Simulation summary

DFT-HSE06 predicts that the nitrogen interstitial in CuAu-ordered GaAlAs₂ (space group P4̄m2) (an ordered alloy) (remark: a lower state may be missing; this method missed its lab check) has a trap level Et − Ev (0/−1) of 0.96 eV and a trap depth Ec − Et (0/−1) of 0.88 eV.

RPBE on rescaled r²SCAN geometries gives a free-standing (110) slab, 1.12 nm thick, of Mo (space group Im3̄m) (5 atomic layers, with 7.1 Cl atoms/nm² adsorbed in an ordered layer on the top face) (remark: this method missed its lab check on elements' work functions) a work function Φ averaged over both faces of 4.40 eV.

DFT-r2SCAN predicts that diffusion of the Ru vacancy in bulk RuAl (remark: this method missed its lab check) has a migration energy (Em) of 2.11 eV.

PBE0-D3(BJ) gives gaseous WO2F2 an electric dipole moment of 1.71 D, an E(HOMO) of -9.81 eV, a calculated HOMO/LUMO gap, ΔE(H-L) of 7.23 eV, a vibrational energy at 0 K of 29.1 kJ mol⁻¹ and a standard entropy S° at 298 K of 321 J/(mol K).

HSE06 on r²SCAN geometries gives the intrinsic I2 fault on the (0001) plane in AlN (space group P6₃mc) (with 10×10²⁰ free electrons per cm³) (remark: not checked against measurements) a fault energy per unit area of -45.1 mJ/m².

PBE0-D3(BJ)//ωB97X-D3(BJ) gives gaseous GaMeF (name: fluoro(methyl)gallium) (remark: not checked against measurements) a vertical IE of 8.39 eV, an IP_ad of 7.30 eV, an electron affinity (vertical) of 1.20 eV, an EA_adiab of 1.54 eV and an anion vertical electron detachment energy (VEDE) of 1.76 eV.

PBE0-D3(BJ)/SMD//B3LYP-D4 with no outer waters and a literature proton hydration energy gives the aqueous half-reaction [Fe(NH3)3(H2O)3]³⁺ + e⁻ ⇌ [Fe(NH3)3(H2O)3]²⁺ (remark: the same calculation in ωB97M-V/SMD missed its lab check; the method's mean absolute error on like measurements is 0.38 V) an E° vs SHE of 1.20 V.

DFT-r2SCAN gives a near-interface N dangling bond back-bonded to three Ga atoms in Al₂O₃/GaN(0001) (1.1 Å into the GaN from interface 2, the N face, (000-1), of GaN against Al2O3, total charge 0, reaction: N• + H2 → N-H + H) (remark: one path at one site in one model; the start was held apart, and is no minimum; the released atom ends up bonded, not free; not checked against measurements) a reaction energy of -0.76 eV.

HSE06-D3(BJ)//r²SCAN+rVV10 gives the reaction SiH3(g) + Cl* → SiH3Cl(g) (abstraction by a radical) at a surface Ge atom on chlorine-passivated germanium (111) surface (1.25 nm² cell) (remark: not checked against measurements; its electronic state is in doubt) a ΔE_rxn from the separated reactants to the adsorbed products, prior to desorption of -1.45 eV and a product desorption energy of 0.40 eV.

optB88-vdW//rev-vdW-DF2 gives SiCl₂OCH(CH₃)₂ on the Si-terminated C49-TiSi₂(021) surface (a < c < b) (remark: the same calculation in rev-vdW-DF2 missed its lab check) a formation energy relative to CH₄(g), H₂O(g), SiH₄(g), HCl(g) and H₂(g) of -1.71 eV.

LAK on r²SCAN geometries predicts that an O atom (bonded to 2 In and 1 Ga; to 3 In and 1 Ga without the defect; 2.83 Å from the defect) at interstitial H (charge -1; as H on metal; nearest metals In at 1.9 Å, In at 2.0 Å, Ga at 2.8 Å, Ga at 3.2 Å and In at 3.4 Å) in amorphous In-Ga oxide (In:Ga = 3:1) (remark: such values missed their lab check; a learned potential made the glass; usually not the lowest form at this charge) has a ¹⁷O C_Q of 5.16 MHz.

PW6B95-D3(BJ)//ωB97X-D3(BJ) gives the gas-phase addition MoO2Cl2 + NH3 → MoO(NH2)(OH)Cl2 (remark: not checked against measurements) an activation enthalpy ΔH‡ at 298 K for the singlet pathway from isolated reactants of 96.7 kJ mol⁻¹.